Calculated properties

Crystal & Symmetry & Case & Functional & Remark & Result \\
\hline
Rh2O3(II)-type Fe$_{2}$O$_{3}$ (100) & - & 10.3 Å slab & DFT-r2SCAN & - & magnetic moment 1.9 μ_B/atom \\
Sc$_{2}$PTe$_{2}$ & R$\bar{3}$m & ultrathin sheet, 2 monolayers & rVV10 & - & density of states N(E) averaged over approximately E$_{F}$ ± 0.2 eV 0.525 states/eV per atom \\
Tl$_{2}$HgGeTe$_{4}$ (100) & I$\bar{4}$2m & 12.5 Å slab & HISS+SOC & doubtful: it includes the strain energy of another functional's geometry & surface energy 0.1 J m-2 \\
CsZnBr3 & C2/m & - & HSEsol & - & theoretical lowest direct bandgap 4.922 eV \\